Task: estimate the DFT (PBEsol) result for Zr$_{2}$TiPtSi$_{4}$ (space group Pm) (-1% (001) biaxial strain).
Answer: total energy per atom referenced to zero strain 1.319 meV atom⁻¹ and mean in-plane stress σ$_{∥}$ (positive = tensile) -1.539 GPa

Q: What does DFT (r2SCAN) give for ordered In$_{0.5}$Ga$_{0.5}$As (space group P3m1) (+1.6% (0001) biaxial strain)?
A: The total energy per atom referenced to zero strain is 5.532 meV atom⁻¹ and the mean in-plane stress σ$_{∥}$ (positive = tensile) is 2.101 GPa.